{"compound": "HgInAu₄Ag₂Mg₄", "space_group": "P2/m, no. 10", "method": "r2SCAN+SOC", "remark": "doubtful: it includes the strain energy of another functional's geometry", "formation energy referenced to the P2/m phases of Mg₄Ag₆InHg and Mg₄Au₆InHg [meV per atom]": -43.16}